Calculated properties

[DFT-PBE] wurtzite Si₀.₅Ge₀.₅(101̄0) surface, H-capped slab of thickness 13.6 Å (remark: doubtful: it includes the strain energy of another functional's geometry): E_surf with the bulk solid and H₂ molecules as reference states = 0.221 J m-2